Q: What does r2SCAN with HSE06's shift give for silicon calcium aluminum oxide glass (Si<sub>0.67</sub>Ca<sub>0.28</sub>Al<sub>0.05</sub>O<sub>1.695</sub>) (remark: a learned potential made the glass)?
A: The computed Tauc gap is 6.70 eV and the n (λ = 633 nm) is 1.567.

Q: What does r2SCAN with HSE06's shift give for zirconium silicon tantalum oxide glass (Zr<sub>0.7</sub>Si<sub>0.2</sub>Ta<sub>0.1</sub>O<sub>2.05</sub>) (remark: a learned potential made the glass)?
A: The computed Tauc gap is 5.10 eV and the n (λ = 633 nm) is 2.060.

Q: What does r2SCAN with HSE06's shift give for amorphous Sb45Ge19S36 (remark: a learned potential made the glass; this method failed a lab check: Tauc gap, between like materials)?
A: The computed Tauc gap is 0.534 eV.

Task: estimate the r2SCAN with HSE06's shift result for hafnium strontium oxide glass (Hf<sub>0.75</sub>Sr<sub>0.25</sub>O<sub>1.75</sub>) (remark: a learned potential made the glass).
Answer: computed Tauc gap 5.55 eV and n (λ = 633 nm) 1.991

Task: estimate the r2SCAN with HSE06's shift result for lanthanum zirconium oxide glass (La<sub>0.66</sub>Zr<sub>0.34</sub>O<sub>1.67</sub>) (remark: a learned potential made the glass).
Answer: computed Tauc gap 5.04 eV and n (λ = 633 nm) 2.097

Task: estimate the r2SCAN with HSE06's shift result for bismuth hafnium titanium tellurium oxide glass (Bi<sub>0.19</sub>Hf<sub>0.18</sub>Ti<sub>0.05</sub>Te<sub>0.58</sub>O<sub>1.905</sub>) (remark: a learned potential made the glass).
Answer: computed Tauc gap 3.73 eV and n (λ = 633 nm) 2.187

Q: What does r2SCAN with HSE06's shift give for silicon lanthanum zirconium oxide glass (Si<sub>0.52</sub>La<sub>0.25</sub>Zr<sub>0.23</sub>O<sub>1.875</sub>) (remark: a learned potential made the glass)?
A: The computed Tauc gap is 5.89 eV and the n (λ = 633 nm) is 1.797.

Q: What does r2SCAN with HSE06's shift give for amorphous Zr51Ta40Y9 oxide (remark: a learned potential made the glass)?
A: The computed Tauc gap is 4.86 eV and the n (λ = 633 nm) is 2.138.

Task: estimate the r2SCAN with HSE06's shift result for amorphous Zr63Si29Y8 oxide (remark: a learned potential made the glass).
Answer: computed Tauc gap 5.35 eV and n (λ = 633 nm) 1.968

Q: What does r2SCAN with HSE06's shift give for Zr-doped SiO<sub>2</sub> glass (17 cation % Zr) (remark: a learned potential made the glass)?
A: The computed Tauc gap is 5.98 eV and the n (λ = 633 nm) is 1.564.

Q: What does r2SCAN with HSE06's shift give for tin indium silicon hafnium oxide glass (Sn<sub>0.37</sub>In<sub>0.31</sub>Si<sub>0.23</sub>Hf<sub>0.09</sub>O<sub>1.845</sub>) (remark: a learned potential made the glass)?
A: The computed Tauc gap is 3.08 eV and the n (λ = 633 nm) is 1.938.

Task: estimate the r2SCAN with HSE06's shift result for Ti-doped ZrO<sub>2</sub> glass (9 cation % Ti) (remark: a learned potential made the glass).
Answer: computed Tauc gap 4.67 eV and n (λ = 633 nm) 2.202

Q: What does r2SCAN with HSE06's shift give for amorphous Hf84Si16 oxide (remark: a learned potential made the glass)?
A: The computed Tauc gap is 5.68 eV and the n (λ = 633 nm) is 1.976.

Q: What does r2SCAN with HSE06's shift give for HfSiAlON glass (31.2 at.% Hf, 4.3 at.% Si, 3.5 at.% Al, 30.5 at.% O and 30.5 at.% N) (remark: a learned potential made the glass)?
A: The computed Tauc gap is 3.37 eV and the n (λ = 633 nm) is 2.381.

Q: What does r2SCAN with HSE06's shift give for amorphous Si55Mg36Y9 oxide (remark: a learned potential made the glass)?
A: The computed Tauc gap is 6.25 eV and the n (λ = 633 nm) is 1.613.

Task: estimate the r2SCAN with HSE06's shift result for tantalum gallium zinc oxide glass (Ta<sub>0.52</sub>Ga<sub>0.26</sub>Zn<sub>0.22</sub>O<sub>1.91</sub>) (remark: a learned potential made the glass).
Answer: computed Tauc gap 4.72 eV and n (λ = 633 nm) 2.026